rMS-RPBEl run on Ti2NbSiC4 (P3m1) (remark: doubtful: it includes the strain energy of another functional's geometry) finished: formation energy = -0.08 eV per atom
r²SCAN+SOC run on Ag3AuCu2Ga4 (Amm2) (remark: doubtful: it includes the strain energy of another functional's geometry) finished: formation energy = 0.01 eV per atom
LDA run on ZnAg2La (R-3m) (remark: doubtful: it includes the strain energy of another functional's geometry) finished: formation energy = -0.22 eV per atom
HSE06+D3(BJ) run on Sn3Ti2SSe9 (Cm) (remark: doubtful: it includes the strain energy of another functional's geometry) finished: formation energy = -0.67 eV per atom
MACE-MPA-0 (machine-learned potential) run on La3GeS2 (Immm) finished: formation energy = -1.77 eV per atom
HSE06 run on AlAuY (Pnma) (remark: doubtful: it includes the strain energy of another functional's geometry) finished: formation energy = -0.89 eV per atom
PBEsol run on Ag5HfMg4 (P4/mmm) finished: formation energy = -0.19 eV per atom
r²SCAN+SOC run on SnAgPd2 (Fm-3m) finished: formation energy = -0.38 eV per atom
HSE06 run on BaAs2P (C2/m) finished: formation energy = -0.75 eV per atom
PBEsol run on Y4Co2Ni6SiGe7 (I-42m) finished: formation energy = -0.75 eV per atom
WC run on AlAuNb (I4mm) (remark: doubtful: it includes the strain energy of another functional's geometry) finished: formation energy = -0.32 eV per atom
r²SCAN+D3(BJ)-ATM run on CaOCl (C2/m), 2D sheet, layer number N = 1 finished: formation energy = -2.46 eV per atom
r²SCAN+SOC run on Rh3W (I4/mmm) (remark: doubtful: it includes the strain energy of another functional's geometry) finished: formation energy = -0.23 eV per atom
r²SCAN+SOC run on argentic fluoride (AgF2) (I4/mcm) finished: formation energy = -1.31 eV per atom [experiment: AgF2 (Pbca): formation enthalpy -347.3 kJ/mol (298 K)]
r2SCAN run on Nb5Se4 (I4/m) finished: formation energy = -0.80 eV per atom
PET-OMAD-S+D3(BJ) (machine-learned potential) run on AlS (C2/m) finished: formation energy = -0.89 eV per atom
vdW-DF3-opt2 run on Cu2ZnGeTe4 (I-42m) (remark: doubtful: it includes the strain energy of another functional's geometry) finished: formation energy = -0.12 eV per atom
PBEsol run on Y3Au2Ag3 (P-62m) finished: formation energy = -0.56 eV per atom
SevenNet-l3i5 (machine-learned potential) run on VCr3Pt12 (Im-3m) finished: formation energy = -0.33 eV per atom
rev-vdW-DF2 run on V3TaSe10 (Pm) finished: formation energy = -0.33 eV per atom
HSE06 run on Mg2Hg2ZnCd3S8 (Pm) finished: formation energy = -0.83 eV per atom
LDA run on In2Ir2O7 (Fd-3m) (remark: doubtful: it includes the strain energy of another functional's geometry) finished: formation energy = -1.50 eV per atom
PET-OMat-S (machine-learned potential) run on Au2Al (Pnma) finished: formation energy = -0.34 eV per atom [experiment: Au2Al (γ): formation enthalpy -104.7 kJ/mol]
r²SCAN+D3(BJ) run on Sn2GeS2Se4 (C2/m) finished: formation energy = -0.39 eV per atom